Calculated properties

With PBEsol, we obtain for interstitial chlorine atom at the 1/2⟨110⟩ edge dislocation in cubic Cu (Fm-3m) (Burgers vector b = 1/2⟨110⟩, ξ = ⟨112⟩, glide on (111), linear defect density of 1 per 8.7 Å) a distance from Cl to its nearest atom (in the bulk) of 2.1 Å and a Löwdin charge of Cl (in the bulk) of -0.29 e.